Computed values

| formula | space group | system | functional | result |
|---|---|---|---|---|
| MgNi2Ga3 | Cmcm | - | r²SCAN | states at the Fermi level per eV per atom of its element (Ni 3d) 0.47; states at the Fermi level per eV per atom of its element (Ga 4s) 0.065; states at the Fermi level per eV per atom of its element (Ga 4p) 0.34 |
| orthorhombic LuPtAl | Pnma, no. 62 | - | r²SCAN | width of hyperbolic range 0.00 eV; mean interband ε2 from 800 to 2500 nm 37 |
| rhombohedral CaLa3Ir8 | R3m, no. 160 | Ir-193 Moessbauer spectrometry | r²SCAN | mean isomer shift against Ir metal 1.12 mm/s |
| monoclinic SrAuScS3 | P21/m, no. 11 | - | r²SCAN | colour CIELAB (L*) 56; colour CIELAB (a*) 2; colour CIELAB (b*) -3; colour CIELAB (C*) 4 |
| tetragonal Fr2KPdF6 | I4/mmm, no. 139 | - | r²SCAN | sizes of spin moments (with spin-orbit coupling, Pd) 0.60 μB |
| trigonal Nb3V8Au | P3m1, no. 156 | - | r²SCAN | states at Fermi level with spin-orbit coupling 1.00 per eV per atom |
| monoclinic TlPb2PuBr8 | P2/m, no. 10 | - | r2SCAN+U | electrons per atom (filled shells, Pu 6d) 1.8; electrons per atom (filled shells, Pu 5f) 5.2; band centre from the valence band top (filled shells, Pu 5f) -0.71 eV; electrons per atom (filled shells, Br 4p) 5.4; band centre from the valence band top (filled shells, Br 4p) -1.96 eV |
| trigonal ordered Sr0.5Ca0.5PtGa | P-3m1, no. 164 | - | r²SCAN | plasma frequency 5.53 eV; rms Fermi velocity 7.13 ×10⁵ m/s; resistivity times mean free path 12.7 ×10⁻¹⁶ Ω m²; lowest plasma frequency 3.16 eV; highest plasma frequency 6.39 eV; resistivity times mean free path along best axis 9.82 ×10⁻¹⁶ Ω m² |
| tetragonal Ca2Au5Ga2 | P4/mmm, no. 123 | - | r²SCAN | resistivity times mean free path along worst axis 21.2 ×10⁻¹⁶ Ω m² |
| cubic MnCoIrSn | F-43m, no. 216 | - | r²SCAN | elastic constant (C11) 236 GPa; elastic constant (C12) 159 GPa; elastic constant (C44) 111 GPa |
| orthorhombic Y3Au4Al4 | Immm, no. 71 | - | r²SCAN | reflectance (450 nm) 49 %; reflectance (550 nm) 50 %; reflectance (633 nm) 51 %; reflectance (650 nm) 50 % |
| monoclinic MnGeS3 | P21/c, no. 14 | - | r2SCAN+rVV10 | electron mass within layers 2.7 m_e; electron density of states mass 5.9 m_e; effective density of conduction states at 300 K 3.6e+20 per cm³; distance to the next conduction band of its spin 0.00 eV; hole mass 2.3 m_e; hole mass within layers 1.5 m_e |
| tetragonal Sc5Mg2Ir2Au | P4/mbm, no. 127 | - | r²SCAN | electrons per atom (filled shells, Sc 3d) 1.9; band centre from the Fermi level (filled shells, Sc 3d) -2.00 eV; electrons per atom (filled shells, Ir 5d) 8.2; band centre from the Fermi level (filled shells, Ir 5d) -2.90 eV; electrons per atom (filled shells, Au 5d) 9.6; band centre from the Fermi level (filled shells, Au 5d) -5.29 eV |
| tetragonal LiNiAlF6 | P42nm, no. 102 | - | r2SCAN+U shifted to the HSE06 gap | refractive index at 589 nm (across c) 1.45; refractive index at 589 nm (along c) 1.47 |
| tetragonal YSc2ZrO | P4/mmm, no. 123 | - | r²SCAN | electrons per atom (filled shells, Y 4d) 2.2; band centre from the Fermi level (filled shells, Y 4d) -1.34 eV; electrons per atom (filled shells, Sc 3d) 1.7; band centre from the Fermi level (filled shells, Sc 3d) -1.47 eV; electrons per atom (filled shells, Zr 4d) 3.1; band centre from the Fermi level (filled shells, Zr 4d) -0.96 eV |
| triclinic MgIn2VO6 | P1, no. 1 | - | HSE06 | theoretical band gap 2.7 eV |
| monoclinic ordered Cs0.5K0.5BiO2 | C2, no. 5 | - | r2SCAN shifted to the HSE06 gap | refractive index at long wavelengths 1.96; electronic permittivity 3.85; refractive index at 589 nm 2.03; birefringence at long wavelengths 0.164; birefringence at 589 nm 0.192; Abbe number 19 |
| cubic Zr4Rh7Sn6 | Im-3m, no. 229 | - | r²SCAN | nearest neighbours (Rh–Sn) 2.67 Å; nearest neighbours (Zr–Rh) 3.02 Å |
| AgIrF5 | C2/c | - | r²SCAN | elastic constant (C46) 1.2 GPa |
| monoclinic Cd(H2PO4)2·2H2O | P21/c, no. 14 | - | r2SCAN+rVV10 | field gradient Vzz (Cd) 2.29 ×10²¹ V/m²; field gradient's asymmetry (Cd) 0.45; field gradient Vzz (P) 3.39 ×10²¹ V/m²; field gradient's asymmetry (P) 0.79 |
| triclinic NaHgBr3 | P-1, no. 2 | - | r2SCAN+rVV10 | mean Bader charge (Na) 0.88 e; mean Bader charge (Hg) 0.75 e; mean Bader charge (Br) -0.54 e |
| cubic NpTe | Fm-3m, no. 225 | - | r2SCAN+rVV10 | energy of formation -1.2 eV/atom |
| orthorhombic RbAgCl2 | Cmcm, no. 63 | - | r2SCAN+rVV10 | energy above hull 22 meV/atom; cohesive energy 3.12 eV/atom; density 3.84 g/cm³ |
| Ba2Pd4GeSb3 | P-4m2 | - | r²SCAN | field gradient Vzz (Ba) 1.33 ×10²¹ V/m²; field gradient's asymmetry (Ba) 0.64; quadrupole coupling size (Ba) 7.61 MHz; highest NQR line (Ba) 4.06 MHz; field gradient Vzz (Ge) -11.5 ×10²¹ V/m²; field gradient's asymmetry (Ge) 0.00 |
| tetragonal Dy7Co4InGe12 | P4/m, no. 83 | - | r²SCAN | electrons per atom (filled shells, Dy 5d) 2.3; band centre from the Fermi level (filled shells, Dy 5d) -2.82 eV; electrons per atom (filled shells, Co 3d) 8.0; band centre from the Fermi level (filled shells, Co 3d) -1.75 eV; electrons per atom (filled shells, In 5s) 1.1; band centre from the Fermi level (filled shells, In 5s) -6.13 eV |
| orthorhombic Sc5Hf5Si6 | Amm2, no. 38 | - | r²SCAN | theoretical band gap 0.0 eV |
| hexagonal Mg3N2 | P63/mmc, no. 194 | - | r²SCAN | electron mass (in the ab plane) 0.22 m_e; electron mass (along c) 0.18 m_e |
| KCdICl2 | Cmcm | - | r2SCAN+rVV10 | mean Bader charge (K) 0.86 e; mean Bader charge (Cd) 1.07 e; mean Bader charge (I) -0.56 e; mean Bader charge (Cl) -0.69 e |
| cubic Mn2CrAl | Fm-3m, no. 225 | - | r²SCAN | site moments (Mn) 3.73 μB; site moments (Cr) -3.02 μB |
| rhombohedral Ag3CrTi3S8 | R-3m, no. 166 | - | r²SCAN | net moment 0.1 μB/atom |
| rhombohedral Sr6BiAl(BO3)6 | R-3, no. 148 | - | r²SCAN | shear modulus 45.8 GPa; Young's modulus 117 GPa; Poisson ratio 0.28; density 4.68 g/cm³; hydrostatic bulk modulus 87.4 GPa; universal anisotropy index 0.18 |
| NiPd3 | Pm-3m | - | r²SCAN | mean Bader charge (Ni) 0.36 e; mean Bader charge (Pd) -0.12 e |